Task: estimate the HSE06 result for F substituting for Cl (1-fold site) in Rb2PdHg2Cl8 in C2/m (1 in 16).
Answer: substitutional energy -1.06 eV

Task: estimate the PBEsol result for lead at the gallium position (site 1 of 5) in ordered In0.375Ga0.625P0.25As0.75 in No. 1 (1 in 10) (remark: doubtful).
Answer: substitutional energy 1.35 eV

Task: estimate the PBEsol result for copper at the cobalt position in Er-Co-In compound ErCoIn5 in No. 123 (1 in 4) (remark: doubtful).
Answer: substitutional energy 0.08 eV

Task: estimate the PBEsol result for In substituting for Sb in YPd6Sb in P4/mmm (1 in 4).
Answer: substitutional energy -0.50 eV

Task: estimate the HSE06 result for aluminum at the cadmium position in Na2CdSTe in No. 156 (1 in 9).
Answer: substitutional energy 1.04 eV

Q: What does r²SCAN give for germanium at the aluminum position (4-fold site) in Ca-Ag-Al compound CaAgAl6 in No. 123 (1 in 24)?
A: The substitutional energy is 0.49 eV.

Task: estimate the r²SCAN+rVV10 result for lithium at the copper position (site 2 of 3) in Y-Co-Cu compound Y6CoCu5 in No. 12 (1 in 10).
Answer: substitutional energy 0.62 eV

Task: estimate the PBEsol result for Se substituting for Cl in KClF2 in R-3m (1 in 8).
Answer: substitutional energy 0.69 eV

Q: What does HSE06 give for silver at the palladium position in Pd6Cu2B (palladium copper boride) in No. 225 (1 in 24) (remark: doubtful)?
A: The substitutional energy is 0.55 eV.

Q: What does HSE06 give for aluminum at the silicon position in CaMnRuSi2 (calcium manganese ruthenium silicide) in No. 119 (1 in 10) (remark: doubtful: it includes the strain energy of another functional's geometry)?
A: The substitutional energy is 0.97 eV.

Q: What does r²SCAN+D3(BJ) give for sulfur at the oxygen position (2-fold site) in ZnP2O4H4 in No. 51 (1 in 16)?
A: The substitutional energy is 2.96 eV.

Q: What does SG4 give for sodium at the silicon position in Ti3C2Si in No. 194 (1 in 8) (remark: doubtful: it includes the strain energy of another functional's geometry)?
A: The substitutional energy is 3.36 eV.

Q: What does PBEsol give for phosphorus at the tellurium position (site 3 of 3) in Sc5SiTe5 in No. 2 (1 in 15)?
A: The substitutional energy is 0.21 eV.

Task: estimate the vdW-DF-cx result for gold at the iridium position (10-fold site) in Zr-Ir-Sn compound ZrIrSn in No. 190 (1 in 12) (remark: doubtful: it includes the strain energy of another functional's geometry).
Answer: substitutional energy 0.45 eV

Task: estimate the MACE-MPA-0 (machine-learned potential) result for chlorine at the nitrogen position in ordered Ti2Sn0.5Si0.5N in No. 187 (1 in 8).
Answer: substitutional energy 3.99 eV

Q: What does HSE06 give for magnesium at the iridium position in Nb-Ir compound NbIr3 in No. 221 (1 in 24) (remark: doubtful: it includes the strain energy of another functional's geometry)?
A: The substitutional energy is 1.47 eV.

Q: What does N12 give for Cu substituting for Mg (site 2 of 2) in Mg2Cd3Zn3S8 in Pm (1 in 4) (remark: doubtful: it includes the strain energy of another functional's geometry)?
A: The substitutional energy is 3.00 eV.

Task: estimate the HSE06 result for Sc substituting for Ti in MgTi2O5 in C2/c (1 in 12).
Answer: substitutional energy 1.90 eV

Task: estimate the PET-OMat-S (machine-learned potential) result for gallium at the silicon position (site 2 of 2) in BaSi2 (barium silicide) in No. 166 (1 in 16).
Answer: substitutional energy -0.20 eV

Q: What does vdW-DF give for sodium at the copper position in stannite Cu2ZnSiTe4 (1 in 10) (remark: doubtful: it includes the strain energy of another functional's geometry)?
A: The substitutional energy is -1.33 eV.

Q: What does LDA give for potassium at the strontium position (site 3 of 3) in δ-SrSiO3 (1 in 6) (remark: doubtful: it includes the strain energy of another functional's geometry)?
A: The substitutional energy is 4.95 eV.

Q: What does r²SCAN give for nitrogen at the phosphorus position (site 3 of 3) in In5AlP3As3 in No. 1 (1 in 6)?
A: The substitutional energy is 0.92 eV.

Q: What does LDA give for germanium at the indium position in In2SnO5 (indium tin oxide) in No. 63 (1 in 8) (remark: doubtful: it includes the strain energy of another functional's geometry)?
A: The substitutional energy is 0.75 eV.

Q: What does SCAN+rVV10 give for ruthenium at the palladium position in TiPdGe (titanium palladium germanide) in No. 157 (1 in 9) (remark: doubtful: it includes the strain energy of another functional's geometry)?
A: The substitutional energy is 0.29 eV.

Task: estimate the MACE-MPA-0 (machine-learned potential) result for copper at the rhodium position (14-fold site) in Sc2FeRh5B2 (scandium iron rhodium boride) in No. 127 (1 in 20).
Answer: substitutional energy 1.26 eV

Task: estimate the SevenNet-0 (machine-learned potential) result for Zn substituting for Mg in MgMnSn in P4/nmm (1 in 8).
Answer: substitutional energy 0.19 eV

Q: What does PBEsol give for phosphorus at the selenium position (next to 4 Cd) in Cd2ZnS2Se in No. 146 (1 in 4)?
A: The substitutional energy is 2.02 eV.

Q: What does r²SCAN give for tin at the sulfur position in cooperite (PtS) (1 in 16)?
A: The substitutional energy is 3.22 eV.

Q: What does LDA give for arsenic at the tin position in ordered Sn0.25Ge0.375Si0.375 in No. 38 (1 in 8) (remark: doubtful: it includes the strain energy of another functional's geometry)?
A: The substitutional energy is 0.27 eV.

Task: estimate the SevenNet-l3i5 (machine-learned potential) result for tungsten at the molybdenum position in SrMo6Se8 (strontium molybdenum selenide) in No. 148 (1 in 12).
Answer: substitutional energy 0.50 eV

Task: estimate the PBEsol result for lead at the silver position in ordered Sr0.75Ca0.25Ag in No. 123 (1 in 16).
Answer: substitutional energy -0.80 eV

Q: What does PBEsol give for Mo substituting for Mn in MnAu2 in Pnma (1 in 8)?
A: The substitutional energy is 1.01 eV.